Simulation summary

According to r²SCAN with HSE06 band edges, aluminum on the beryllium site in tetragonal Be2Na4K2O5 (No. 136) (in the growth that favours it most) has a defect formation enthalpy with the Fermi energy at midgap of 1.17 eV.
According to r²SCAN with HSE06 band edges, zirconium on the yttrium site in tetragonal NbYO4 (No. 88) (in the growth that favours it most) (remark: further charges may be stable) has a defect formation enthalpy with the Fermi energy at midgap of -1.00 eV.
At the r²SCAN with HSE06 band edges level, selenium on the sulfur site in rhombohedral Au3SbS3 (No. 161) (in the growth that favours it most) shows a defect formation enthalpy with the Fermi energy at midgap of 0.06 eV.
According to r²SCAN with HSE06 band edges, an oxygen vacancy in orthorhombic MgBi2O5 (No. 61) (site 8c at 0.03 0.68 0.69, in equilibrium with the phases into which the crystal would decompose) (remark: further charges may be stable) has a defect formation enthalpy with the Fermi energy at midgap of 1.08 eV.